compound, symmetry, theory, result
CSi7, "I-42m, No. 121", r2SCAN, ρ 2.527 g/cm^3; average distance from each atom to its closest neighbor 2.096 Å; length of lattice vector a 5.173 Å; lattice parameter c 10.24 Å; mean distance between the carbon site and the 4 closest atoms 1.947 Å
Ga4AlP5, I-4, PBE, ρ 3.669 g/cm^3; average distance from each atom to its closest neighbor 2.381 Å; length of lattice vector a 8.704 Å; lattice parameter c 5.505 Å; mean distance between the phosphorus site and the 4 closest atoms 2.384 Å
SnHfSe4, "Cmmm, No. 65", PBEsol, ρ 6.460 g/cm^3; average distance from each atom to its closest neighbor 2.635 Å; length of lattice vector a 8.878 Å; cell length b 9.051 Å; lattice parameter c 3.922 Å; mean distance between the selenium site and the 3 closest atoms 2.664 Å
MnNiCl4, "Cmmm, No. 65", PBE, ρ 3.408 g/cm^3; average distance from each atom to its closest neighbor 2.436 Å; length of lattice vector a 8.242 Å; cell length b 8.343 Å; lattice parameter c 3.620 Å; mean distance between the chlorine site and the 3 closest atoms 2.463 Å